{"formula": "EtSH adsorbed on GaN(0001), with three Cl for every four top Ga atoms", "case": "not dissociated, surface concentration 0.95E14 cm-2", "xc": "r²SCAN+rVV10", "remark": "the slab has an unscreened polarization field", "distortion energy of the surface on adsorption [eV]": 0.00, "adsorbate deformation energy [eV]": 0.03, "interaction term of the adsorption energy, with adsorbate and surface in their deformed geometries [eV]": -0.31, "nonlocal dispersion component of E_ads [eV]": -0.20}